First-principles data

* La2CF [R-3m]: PBEsol formation energy -1.48 eV/atom